{"formula": "CuGe2As3", "sg": "Imm2", "case": "(100) facet, 7.9 Å slab", "xc": "DFT (PBEsol)", "surface energy [J/m2]": 0.69}
{"formula": "SrRhZn", "sg": "Pnma", "case": "(110) facet, 7.7 Å slab", "xc": "PET-OMat-S (machine-learned potential)", "surface energy [J/m2]": 0.83}
{"formula": "PtAl4Ge", "sg": "P4/mmm", "case": "(101) facet, 3.4 Å slab", "xc": "DFT (PBEsol)", "surface energy [J/m2]": 1.05}
{"formula": "CsHSe", "sg": "R3m", "case": "(11-20) facet, 16.8 Å slab", "xc": "PET-OMat-S (machine-learned potential)", "surface energy [J/m2]": 0.13}
{"formula": "YbCoO3", "sg": "Pnma", "case": "(001) surface, 10.0 Å film", "xc": "HSE06 hybrid DFT", "remark": "doubtful: it includes the strain energy of another functional's geometry", "surface energy [J/m2]": 1.83}
{"formula": "TiMnRhCo", "sg": "F-43m", "case": "(110) facet, 6.3 Å slab", "xc": "DFT (PBEsol)", "surface energy [J/m2]": 2.29}
{"formula": "Ca5Ga", "sg": "P4/mmm", "case": "(110) facet, 7.9 Å slab", "xc": "DFT (PBEsol)", "surface energy [J/m2]": 0.57}
{"formula": "HgSbP", "sg": "P3m1", "case": "(11-20) facet, 5.8 Å slab", "xc": "PBEsol+D3", "remark": "doubtful: it includes the strain energy of another functional's geometry", "surface energy [J/m2]": 0.85}